GGA-PBEsol run on AgCu7 [Fm-3m] finished: lowest ω_opt(Γ) (< 0 if imaginary) = 94.08 cm-1, electron-phonon coupling constant λ = 0.137, mean free path of electrons at 300 K = 34.97 nm
GGA-PBEsol run on tantalum disilicide [Fddd], shear strain of +4.5% between the [100] and [001] directions finished: lowest ω_opt(Γ) (< 0 if imaginary) = 142.1 cm-1
GGA-PBEsol run on A15 V3Ir, +3.6% biaxial strain parallel to (111), zero out-of-plane strain finished: lowest ω_opt(Γ) (< 0 if imaginary) = 123.0 cm-1
r²SCAN run on wolframite-type zinc tungsten oxide, -2.4% uniaxial strain parallel to [001] finished: lowest ω_opt(Γ) (< 0 if imaginary) = 86.83 cm-1, average high-frequency dielectric constant = 4.862, orientationally averaged refractive index in the long-wavelength limit = 2.205; vs lab value: unstrained ZnWO4 (P2/c): refractive index = 2.19 (single crystal, at 633 nm)
PET-MAD-S 1.6 (machine-learned potential) run on Ge6S3Se2Te [C2/m] finished: lowest ω_opt(Γ) (< 0 if imaginary) = -112.3 cm-1
r²SCAN run on ordered In0.5Ga0.5As0.25Sb0.75 [Pmm2], (100) biaxial strain, ε = -1% finished: lowest ω_opt(Γ) (< 0 if imaginary) = 40.51 cm-1
HSE06+D3 run on Sr2TeBr2 [R-3m] finished: lowest ω_opt(Γ) (< 0 if imaginary) = 53.21 cm-1
MACE-MPA-0 (machine-learned potential) run on manganese disilicide [P6222] finished: lowest ω_opt(Γ) (< 0 if imaginary) = 215.1 cm-1
BEEF-vdW run on Ni2AuGa [Fm-3m] finished: lowest ω_opt(Γ) (< 0 if imaginary) = 142.3 cm-1
HSE run on SrNiCuZn [R3m] finished: lowest ω_opt(Γ) (< 0 if imaginary) = 66.47 cm-1
GGA-PBEsol run on chalcopyrite silver selenogallate, +2.4% strain along [110], no Poisson relaxation finished: lowest ω_opt(Γ) (< 0 if imaginary) = 28.09 cm-1
HSE run on SrTeF6 [C2/m] finished: lowest ω_opt(Γ) (< 0 if imaginary) = 20.91 cm-1